According to LAK on r²SCAN geometries, a Zn atom (neighbours O at 1.90, 1.92 and 2.01 Å; nearest metal In at 2.95 Å; 1.65 Å from the defect) with the most spin in its sphere at an O vacancy with one H 3.5 Å away (charge 0; as H on metal; the missing O was bonded to 1 In, 1 Ga and 2 Zn; the metals nearest to the vacant site are Zn at 1.6 Å, Ga at 2.1 Å, Zn at 2.2 Å, Zn at 2.2 Å and Zn at 3.6 Å) in amorphous form of InGaZnO4 (remark: a learned potential made the glass; this form is never the stable one in HSE06) has an integrated s spin density within the atom's PAW sphere of 0.028 electrons, a p-orbital spin population in the atom's PAW sphere of 0.040 electrons and a d contribution to the atomic spin moment inside the PAW sphere of 0.008 electrons.